Simulation summary

Sr2O(O3) (Cmcm) / DFT-r2SCAN / ε_∞ (r2SCAN) 3.08
B2 strontia / DFT-r2SCAN / ε_∞ (r2SCAN) 4.09 [expt.: SrO (NaCl type, Fm-3m): electronic permittivity = 3.31]
Si2O3NH (R3m) / DFT-r2SCAN / ε_∞ (r2SCAN) 2.10
MgGa2SiAs4 (I-42m) / DFT-r2SCAN / ε_∞ (r2SCAN) 10.32
K4MnGa3O8(OH)4 (P-4) / DFT-r2SCAN / ε_∞ (r2SCAN) 2.82
Ag3NSeO3 (R3c) / DFT-r2SCAN / ε_∞ (r2SCAN) 4.80
CaZr(BO3)2 (calcium zirconium borate) (R-3) / DFT-r2SCAN / ε_∞ (r2SCAN) 3.29
AgGaTeS (Cc) / DFT-r2SCAN / ε_∞ (r2SCAN) 8.08
Al2O3 (aluminum oxide) (P4/m) / DFT-r2SCAN / ε_∞ (r2SCAN) 2.62 [expt.: Al2O3 (phase not stated): electronic permittivity = 3.1 (from n squared)]
NbO(PO4) (P-1) / DFT-r2SCAN / ε_∞ (r2SCAN) 3.73
BaCu2S2 (P-3m1) / DFT-r2SCAN / ε_∞ (r2SCAN) 8.32
LiSrP (P63/mmc) / DFT-r2SCAN / ε_∞ (r2SCAN) 6.96